First-principles data

r2SCAN meta-GGA run on Cr-Fe compound CrFe3 in Pm-3n, cubic finished: volume = 12.2 Å³/atom
HSE06 hybrid DFT run on potassium magnesium neptunium chloride (KMgNpCl6) in P-31c, trigonal finished: computed least direct gap = 3.98 eV
r2SCAN meta-GGA run on Ag2ZnSbS4 in I-4, tetragonal finished: magnetisation = 0.050 T, spin polarisation at Fermi level = 29 %
r2SCAN meta-GGA run on LaMg2Cu2 in I4/mmm finished: permittivity at 633 nm (ε1) = -13, permittivity at 633 nm (ε2) = 14